Calculated properties

| compound | system | functional | substitution energy [eV] |
|---|---|---|---|
| BN | Si dopant on a B site in a sheet, under +1.6% of biaxial strain in its plane, 1 in 16 | DFT (PBEsol) | 2.79 |